## clean RuAl(110), C atom (bonded to H, 2 C and Ru, and to Ru of the surface; one of 2 alike) of intact adsorbed (benzene)(1,3-cyclohexadiene)ruthenium, θ = 1.00 nm⁻²
r²SCAN ΔSCF on r²SCAN+rVV10 geometries results
remark: its lab check passed, but had no case like this; partly dissociated, with a bond stretched by over 18%; at best metastable, as a reacted form is lower
BE(C 1s) relative to the Fermi edge with single-line experimental calibration: 285.02 eV

## hydroxylated ($\bar{1}$11) surface of monoclinic HfO$_{2}$ with 2.3 terminal and 2.3 bridging OH groups per nm², C atom (bonded to 3 H and N; one of 2 alike) of intact adsorbed 1,3-dimethylimidazol-2-ylidene, θ = 0.76 nm⁻²
HSE06 ΔSCF on r²SCAN+rVV10 geometries results
remark: its lab check passed, but had no case like this
BE(C 1s) relative to E$_{vac}$ of the surface prior to adsorption (single-line experimental calibration): 291.51 eV

## Ru(0001)-(2×2) with 0.25 ML of O in hcp sites, C atom (in C6H5S; bonded to H and 2 C, and to Ru of the surface; C-C 1.41 to 1.44 Å, C-surface Ru 2.36 Å) of reacted PhSH (split into C6H5S (on O and Ru) and H (on Ru)), θ = 0.99 nm⁻²
PBEsol ΔSCF on r²SCAN+rVV10 geometries results
remark: its lab check passed, but had no case like this; other products may be lower
BE(C 1s) relative to the Fermi edge with single-line experimental calibration: 284.45 eV

## bare NiSi(010), in the setting Pnma, whose b is the shortest axis, C atom (bonded to 3 C) of intact adsorbed Pt(MeCp)Me3, coverage 0.89 per nm²
r²SCAN ΔSCF on r²SCAN+rVV10 geometries results
remark: its lab check passed, but had no case like this; the thin slab distorts; the surface is metastable, as it has a lower form; partly dissociated, with a bond stretched by over 18%; at best metastable, as a reacted form is lower
BE(C 1s) relative to the Fermi edge with single-line experimental calibration: 284.44 eV

## pristine Mo(110), C atom (bonded to 2 H, N and C; one of 2 alike) of intact adsorbed SiMe3(NEt2), θ = 0.89 nm⁻²
r²SCAN ΔSCF on r²SCAN+rVV10 geometries results
remark: its lab check passed, but had no case like this
BE(C 1s) relative to the Fermi edge with single-line experimental calibration: 286.05 eV

## dried a-SiO$_{2}$ with strained, exposed Si atoms and 1.4 free OH groups per nm², C atom (bonded to 2 H, C and Si) of intact adsorbed Si(nPr)(OMe)3, θ = 0.69 nm⁻²
PBEsol ΔSCF on r²SCAN+rVV10 geometries results
remark: its lab check passed, but had no case like this; one small patch, and a learned potential made the glass; the surface is metastable, as it has a lower form
BE(C 1s) relative to E$_{vac}$ of the surface prior to adsorption (single-line experimental calibration): 290.76 eV

## bare α-Al2O3(0001), C atom (bonded to H, 2 C and Co; one of 5 alike) of intact adsorbed CoCp(CO)2, coverage 0.73 per nm²
PBEsol ΔSCF on r²SCAN+rVV10 geometries results
remark: its lab check passed, but had no case like this
BE(C 1s) relative to E$_{vac}$ of the surface prior to adsorption (single-line experimental calibration): 290.96 eV

## pristine Ir(111), C atom (in CH; bonded to H, and to 3 Ir of the surface) of reacted CH2 (split into CH (on Ir) and H (on Ir)), θ = 0.98 nm⁻²
PBEsol ΔSCF on r²SCAN+rVV10 geometries results
remark: other products may be lower
BE(C 1s) relative to the Fermi edge with single-line experimental calibration: 283.91 eV

## amorphous InGaZnO4 with 6.9 OH per nm², C atom (bonded to 3 H and C) of intact adsorbed EtOH, coverage 0.86 per nm²
r²SCAN ΔSCF on r²SCAN+rVV10 geometries results
remark: its lab check passed, but had no case like this; one small patch, and a learned potential made the glass; the surface is metastable, as it has a lower form
BE(C 1s) relative to E$_{vac}$ of the surface prior to adsorption (single-line experimental calibration): 289.88 eV

## adsorbate-free β-Ga$_{2}$O$_{3}$(010), C atom (in C5HF6O2; bonded to 3 F and C; C-F 1.31 to 1.42 Å, C-C 1.57 Å) of reacted hexafluoroacetylacetone (enol) (split into C5HF6O2 (on Ga and O) and H (on O)), θ = 0.73 nm⁻²
PBEsol ΔSCF on r²SCAN+rVV10 geometries results
remark: its lab check passed, but had no case like this; the surface is metastable, as it has a lower form; other products may be lower; less sure, as electrons probably drifted into a level that the hole pulls down
BE(C 1s) relative to E$_{vac}$ of the surface prior to adsorption (single-line experimental calibration): 297.87 eV

## clean TiC(100)
r²SCAN ΔSCF on r²SCAN+rVV10 geometries results
remark: its lab check passed, but had no case like this
bulk C 1s binding energy (interior line, referenced to the Fermi level, calibrated to one measured line): 281.57 eV

## Si(100)-(2×1):H,OH with one of each on every dimer and all OH along the same edge of the row, C atom (in C12H33HfN4; bonded to 3 H and N; one of 4 alike) of reacted Hf(NEtMe)4 (turned into C12H33HfN4 (with H from the slab, on O)), θ = 0.42 nm⁻²
r²SCAN ΔSCF on r²SCAN+rVV10 geometries results
remark: its lab check passed, but had no case like this; other products may be lower
BE(C 1s) relative to E$_{vac}$ of the surface prior to adsorption (single-line experimental calibration): 289.47 eV

## gaseous bis(acetylacetonato)zinc (Zn(acac)2), C atom (bonded to 3 H and C; one of 4 alike), free molecule
r²SCAN ΔSCF on r²SCAN+rVV10 geometries results
remark: its lab check passed, but lacked some of these elements
C 1s XPS binding energy on the vacuum scale with single-line experimental calibration: 290.62 eV
XPS chemical shift of C 1s vs. C bonded to 4 H in CH$_{4}$(g): -0.22 eV
C 1s BE shift, initial-state part (reference: C bonded to 4 H in gas-phase CH$_{4}$): 0.55 eV
screening contribution to the C 1s binding energy shift with respect to C bound to 4 H atoms in gaseous CH$_{4}$: -0.77 eV

## bare NiAl(110), C atom (in C5O5W; bonded to O and W, and to Ni of the surface) of reacted W(CO)6 (split into C5O5W (on Al and Ni) and CO (on Ni)), coverage 1.08 per nm²
r²SCAN ΔSCF on r²SCAN+rVV10 geometries results
remark: its lab check passed, but had no case like this; other products may be lower
BE(C 1s) relative to the Fermi edge with single-line experimental calibration: 285.50 eV

## β-Si3N4(0001) with 6.0 F and 6.0 NH per nm², C atom (in CH3; bonded to 3 H, and to Si of the surface) of reacted AlMe3 (split into C2H6AlF (with F from the slab, with no bond to the surface) and CH3 (on Si)), θ = 0.67 nm⁻²
r²SCAN ΔSCF on r²SCAN+rVV10 geometries results
remark: its lab check passed, but had no case like this; other products may be lower
BE(C 1s) relative to E$_{vac}$ of the surface prior to adsorption (single-line experimental calibration): 289.82 eV

## bare C54-TiSi2(001), C atom (bonded to 2 H, O and C) of intact adsorbed EtOH, coverage 0.64 per nm²
PBEsol ΔSCF on r²SCAN+rVV10 geometries results
remark: its lab check passed, but had no case like this; the thin slab distorts; the surface is metastable, as it has a lower form
BE(C 1s) relative to the Fermi edge with single-line experimental calibration: 287.32 eV

## bare TiN(100), C atom (bonded to H and 2 N) of intact adsorbed imidazole, coverage 0.86 per nm²
r²SCAN ΔSCF on r²SCAN+rVV10 geometries results
remark: its lab check passed, but had no case like this; the hole is probably overscreened in this small cell
BE(C 1s) relative to the Fermi edge with single-line experimental calibration: 286.74 eV

## gaseous 2,2,6,6-tetramethyl-3,5-heptanedione (enol) (Hthd), C atom (bonded to 3 H and C; C-C 1.54 Å; the lower in binding energy of 2 such; one of 3 alike), free molecule
RPBE ΔSCF on r²SCAN+rVV10 geometries results
C 1s XPS binding energy on the vacuum scale with single-line experimental calibration: 290.32 eV
XPS chemical shift of C 1s vs. C bonded to 4 H in CH$_{4}$(g): -0.52 eV

## adsorbate-free (111) surface of CoSi$_{2}$ with Si/Co/Si as its top three atomic layers, C atom (bonded to H, 2 C and Pt, and to Si of the surface) of intact adsorbed Pt(MeCp)Me3, θ = 0.91 nm⁻²
PBEsol ΔSCF on r²SCAN+rVV10 geometries results
remark: its lab check passed, but had no case like this
BE(C 1s) relative to the Fermi edge with single-line experimental calibration: 284.90 eV

## pristine Al(111), C atom (bonded to H and 2 C; one of 5 alike) of intact adsorbed aniline, θ = 0.91 nm⁻²
RPBE ΔSCF on r²SCAN+rVV10 geometries results
remark: its lab check passed, but had no case like this
BE(C 1s) relative to the Fermi edge with single-line experimental calibration: 284.73 eV

## bare W(110), C atom (in C6H13S; bonded to 2 H and 2 C; C-C 1.52 to 1.53 Å) of reacted HexSH (split into C6H13S (on W) and H (on W)), coverage 0.88 per nm²
r²SCAN ΔSCF on r²SCAN+rVV10 geometries results
remark: its lab check passed, but had no case like this; other products may be lower
BE(C 1s) relative to the Fermi edge with single-line experimental calibration: 285.17 eV

## pristine Rh(111), C atom (in C6H14NSi; bonded to H, N and 2 C; one of 2 alike) of reacted SiH3(NiPr2) (split into C6H14NSi (on Rh) and 3 × H (on Rh)), θ = 1.01 nm⁻²
r²SCAN ΔSCF on r²SCAN+rVV10 geometries results
remark: its lab check passed, but had no case like this; other products may be lower; the hole is probably overscreened in this small cell; a charge-transfer final state, so the main line may lie higher
BE(C 1s) relative to the Fermi edge with single-line experimental calibration: 285.85 eV

## gaseous dicobalt hexacarbonyl tert-butylacetylene (CCTBA), C atom (bonded to 4 C), free molecule
r²SCAN ΔSCF on r²SCAN+rVV10 geometries results
C 1s XPS binding energy on the vacuum scale with single-line experimental calibration: 291.19 eV
XPS chemical shift of C 1s vs. C bonded to 4 H in CH$_{4}$(g): 0.35 eV
C 1s BE shift, initial-state part (reference: C bonded to 4 H in gas-phase CH$_{4}$): 1.90 eV
screening contribution to the C 1s binding energy shift with respect to C bound to 4 H atoms in gaseous CH$_{4}$: -1.55 eV

## bare GaN(10-10), C atom (in CH3In; bonded to 3 H and In) of reacted InMe3 (split into CH3In (on Ga and N), CH3 (on N) and CH3 (on Ga)), coverage 1.01 per nm²
HSE06 ΔSCF on r²SCAN+rVV10 geometries results
remark: its lab check passed, but had no case like this; other products may be lower
BE(C 1s) relative to E$_{vac}$ of the surface prior to adsorption (single-line experimental calibration): 288.95 eV